r2SCAN predicts that Au solute at the Σ5(210)[001] STGB in bcc Mo (segregation site: most compressed Mo, boundary area per solute atom = 0.89 nm²) (remark: this method missed its lab check) has a segregation energy from a substitutional site in bulk Mo (negative if bound) of -0.70 eV.